Simulation summary

compound	space group	theory	computed band gap [eV]
Ra2Ba2O(O2)3	Pmma, No. 51	HSE06 hybrid DFT	4.00
LaIrO3	Pnma, No. 62	r2SCANh	2.00